Computed values

Q: What does r2SCAN+rVV10 give for Ba2AgP3 (space group Fmmm)?
A: The mean atoms-in-molecules (AIM) basin volume for Ba is 26.6 Å³, the mean atoms-in-molecules (AIM) basin volume for Ag is 22.6 Å³ and the mean atoms-in-molecules (AIM) basin volume for P is 27.3 Å³.

Q: What does r2SCAN give for V2IrC (space group R-3m)?
A: The mean atoms-in-molecules (AIM) basin volume for V is 8.4 Å³, the mean atoms-in-molecules (AIM) basin volume for Ir is 19.0 Å³ and the mean atoms-in-molecules (AIM) basin volume for C is 9.9 Å³.

Task: estimate the r2SCAN result for La3Pd5 (space group P-62m).
Answer: mean atoms-in-molecules (AIM) basin volume for La 21.4 Å³ and mean atoms-in-molecules (AIM) basin volume for Pd 23.2 Å³

Task: estimate the r2SCAN result for Ca2Sc2Si2O (space group I4/mmm).
Answer: mean atoms-in-molecules (AIM) basin volume for Ca 14.9 Å³, mean atoms-in-molecules (AIM) basin volume for Sc 10.9 Å³, mean atoms-in-molecules (AIM) basin volume for Si 39.3 Å³ and mean atoms-in-molecules (AIM) basin volume for O 12.9 Å³

Q: What does r2SCAN give for V4Ru5Si (space group P4/mmm)?
A: The mean atoms-in-molecules (AIM) basin volume for V is 9.2 Å³, the mean atoms-in-molecules (AIM) basin volume for Ru is 17.0 Å³ and the mean atoms-in-molecules (AIM) basin volume for Si is 10.2 Å³.

Task: estimate the r2SCAN result for Ru2MnAl (space group Fm-3m).
Answer: mean atoms-in-molecules (AIM) basin volume for Ru 18.8 Å³, mean atoms-in-molecules (AIM) basin volume for Mn 9.8 Å³ and mean atoms-in-molecules (AIM) basin volume for Al 5.2 Å³

Q: What does r2SCAN give for Cs3AgHg2F9 (space group P-3m1)?
A: The mean atoms-in-molecules (AIM) basin volume for Cs is 32.6 Å³, the mean atoms-in-molecules (AIM) basin volume for Ag is 14.9 Å³, the mean atoms-in-molecules (AIM) basin volume for Hg is 17.3 Å³ and the mean atoms-in-molecules (AIM) basin volume for F is 14.7 Å³.

Q: What does r2SCAN give for Hf2Se3 (space group C2/c)?
A: The mean atoms-in-molecules (AIM) basin volume for Hf is 13.9 Å³ and the mean atoms-in-molecules (AIM) basin volume for Se is 28.0 Å³.

Q: What does r2SCAN+U give for CuFe2(PO4)3 (space group C2/c)?
A: The mean atoms-in-molecules (AIM) basin volume for Cu is 10.5 Å³, the mean atoms-in-molecules (AIM) basin volume for Fe is 7.3 Å³, the mean atoms-in-molecules (AIM) basin volume for P is 2.8 Å³ and the mean atoms-in-molecules (AIM) basin volume for O is 15.0 Å³.

Q: What does r2SCAN give for Ti2CrIr (space group P4/mmm)?
A: The mean atoms-in-molecules (AIM) basin volume for Ti is 9.7 Å³, the mean atoms-in-molecules (AIM) basin volume for Cr is 15.1 Å³ and the mean atoms-in-molecules (AIM) basin volume for Ir is 23.3 Å³.

Q: What does r2SCAN give for ordered Hf0.5Ti0.5Si2 (space group Amm2)?
A: The mean atoms-in-molecules (AIM) basin volume for Hf is 13.3 Å³, the mean atoms-in-molecules (AIM) basin volume for Ti is 9.9 Å³ and the mean atoms-in-molecules (AIM) basin volume for Si is 17.0 Å³.

Q: What does r2SCAN give for Sc4CoNi2 (space group R-3m)?
A: The mean atoms-in-molecules (AIM) basin volume for Sc is 12.2 Å³, the mean atoms-in-molecules (AIM) basin volume for Co is 19.7 Å³ and the mean atoms-in-molecules (AIM) basin volume for Ni is 26.6 Å³.

Q: What does r2SCAN+U give for SnVSbO6 (space group P-31c)?
A: The mean atoms-in-molecules (AIM) basin volume for Sn is 10.2 Å³, the mean atoms-in-molecules (AIM) basin volume for V is 7.7 Å³, the mean atoms-in-molecules (AIM) basin volume for Sb is 8.8 Å³ and the mean atoms-in-molecules (AIM) basin volume for O is 12.4 Å³.

Task: estimate the r2SCAN result for Y3PtGa3Si2 (space group P-62m).
Answer: mean atoms-in-molecules (AIM) basin volume for Y 15.5 Å³, mean atoms-in-molecules (AIM) basin volume for Pt 24.9 Å³, mean atoms-in-molecules (AIM) basin volume for Ga 17.4 Å³ and mean atoms-in-molecules (AIM) basin volume for Si 25.0 Å³

Task: estimate the r2SCAN result for ordered TiGa0.5Al2.5 (space group Pbam).
Answer: mean atoms-in-molecules (AIM) basin volume for Ti 12.0 Å³, mean atoms-in-molecules (AIM) basin volume for Ga 20.4 Å³ and mean atoms-in-molecules (AIM) basin volume for Al 15.7 Å³

Task: estimate the r2SCAN+rVV10 result for C12H21F2NO3S (space group P21).
Answer: mean atoms-in-molecules (AIM) basin volume for C 8.6 Å³, mean atoms-in-molecules (AIM) basin volume for H 6.5 Å³, mean atoms-in-molecules (AIM) basin volume for O 17.0 Å³, mean atoms-in-molecules (AIM) basin volume for N 12.6 Å³, mean atoms-in-molecules (AIM) basin volume for S 16.2 Å³ and mean atoms-in-molecules (AIM) basin volume for F 14.8 Å³